Computed values

CsRb2As (space group Fm-3m) by PET-OMAD-S (machine-learned potential) -> shear modulus (Hill average) 7.29 GPa, Young's modulus (Hill average) 18.61 GPa, elastic constant C11 18.95 GPa, elastic constant C12 11.27 GPa, elastic constant C44 11.19 GPa, Poisson's ratio (Hill average) 0.276
ZnNbF6 (space group P312) by SevenNet-l3i5 (machine-learned potential) -> shear modulus (Hill average) 17.00 GPa, Young's modulus (Hill average) 44.29 GPa, elastic constant C11 46.20 GPa, elastic constant C12 26.37 GPa, elastic constant C13 31.56 GPa, elastic constant C33 79.35 GPa
Hf4C3O (space group Cmmm) by PET-OMAD-S (machine-learned potential) -> shear modulus (Hill average) 150.4 GPa, Young's modulus (Hill average) 370.2 GPa, Poisson's ratio (Hill average) 0.231, longitudinal speed of sound in a polycrystal 5.708 km/s, transverse speed of sound in a polycrystal 3.377 km/s, elastic Debye temperature 485.7 K
La6Sb2AsTe3 (space group C2/m) by PET-MAD-S 1.6 (machine-learned potential) -> shear modulus (Hill average) 28.62 GPa, Young's modulus (Hill average) 73.26 GPa, highest zone-centre vibration of the computed cell 144.1 cm⁻¹, energy of mixing from La2AsTe and La2SbTe in the P4/mmm structure -4.948 meV/atom, Poisson's ratio (Hill average) 0.280, longitudinal speed of sound in a polycrystal 3.850 km/s
Cs2AuI (space group R-3m) by vdW-DF2 -> shear modulus (Hill average) 4.53 GPa, Young's modulus (Hill average) 11.77 GPa, elastic constant C11 15.71 GPa, elastic constant C12 5.22 GPa, elastic constant C13 8.42 GPa
Ba2ScBiO6 (space group R-3) by HSE06 (remark: doubtful: the cell is unstable against strain in DFT) -> shear modulus (Hill average) 88.70 GPa, Young's modulus (Hill average) 219.6 GPa, elastic constant C11 257.6 GPa, elastic constant C12 80.59 GPa, elastic constant C13 80.88 GPa, elastic constant C33 257.0 GPa
ZnY2 (space group P4/mmm) by PET-MAD-S 1.6 (machine-learned potential) -> shear modulus (Hill average) 28.92 GPa, Young's modulus (Hill average) 72.73 GPa, elastic constant C11 84.04 GPa, elastic constant C12 32.13 GPa, elastic constant C13 34.88 GPa, elastic constant C33 78.31 GPa
HfRu2Ge (space group P4/mmm) by GAM -> shear modulus (Hill average) 127.9 GPa, Young's modulus (Hill average) 318.1 GPa, elastic constant C11 357.2 GPa, elastic constant C12 120.0 GPa, elastic constant C13 139.5 GPa, elastic constant C33 347.3 GPa
CsRbH2I4 (space group I422) by vdW-DF3-opt2 -> shear modulus (Hill average) 4.30 GPa, Young's modulus (Hill average) 11.39 GPa, elastic constant C11 19.41 GPa, elastic constant C12 11.00 GPa, elastic constant C13 7.55 GPa
Cr4Mg (space group I4/m) by MACE-MPA-0 (machine-learned potential) -> shear modulus (Hill average) 60.28 GPa, Young's modulus (Hill average) 155.9 GPa, elastic constant C11 195.9 GPa, elastic constant C12 81.55 GPa, elastic constant C13 78.94 GPa, elastic constant C33 270.1 GPa
LiZrBi (space group P4/nmm) by MACE-MPA-0 (machine-learned potential) -> shear modulus (Hill average) 15.72 GPa, Young's modulus (Hill average) 40.20 GPa, elastic constant C11 58.99 GPa, elastic constant C12 30.18 GPa, elastic constant C13 13.50 GPa, elastic constant C33 46.67 GPa
CoNi7 (space group Cmmm) by EAM (force field) -> shear modulus (Hill average) 82.95 GPa, Young's modulus (Hill average) 215.7 GPa, highest zone-centre vibration of the computed cell 321.0 cm⁻¹, Poisson's ratio (Hill average) 0.300, longitudinal speed of sound in a polycrystal 5.706 km/s, transverse speed of sound in a polycrystal 3.049 km/s